Q: What does r2SCAN meta-GGA give for AuLaSeSO8 (P3m1)?
A: The formation energy is -1.49 eV per atom.

Q: What does PBEsol+D3 give for CuSbN2 (I-42d)?
A: The formation energy is 0.39 eV per atom.

Q: What does GGA-PBEsol give for AgPd5Se (P4/mmm)?
A: The formation energy is -0.13 eV per atom.

Q: What does HSE06 hybrid DFT give for Ni15CoFe4 (P4/mmm) (remark: doubtful: it includes the strain energy of another functional's geometry)?
A: The formation energy is -0.20 eV per atom.

Q: What does rSCAN give for Au2SrGeS2Se2 (P2_12_12) (remark: doubtful: it includes the strain energy of another functional's geometry)?
A: The formation energy is -0.77 eV per atom.

Task: estimate the RPA@r2SCAN result for FeY (P6_3/mmc).
Answer: formation energy 0.15 eV per atom

Task: estimate the optB86b-vdW result for α′-FeCo.
Answer: formation energy -0.03 eV per atom

Q: What does DFT-LDA give for AgLuSi (P-62m) (remark: doubtful: it includes the strain energy of another functional's geometry)?
A: The formation energy is -0.62 eV per atom.

Task: estimate the HSE06 hybrid DFT result for AuRuTi4 (P4/mmm) (remark: doubtful: it includes the strain energy of another functional's geometry).
Answer: formation energy -0.50 eV per atom

Task: estimate the GGA-PBEsol result for Mg4CdS3Te2 (Imm2).
Answer: formation energy -1.01 eV per atom

Task: estimate the r2SCAN meta-GGA result for SnMg4S2Se3 (R-3m).
Answer: formation energy -1.28 eV per atom

Task: estimate the r2SCAN meta-GGA result for ZnMnSrSb (P4/nmm) (remark: not the ground state; doubtful: it includes the strain energy of another functional's geometry).
Answer: formation energy -0.22 eV per atom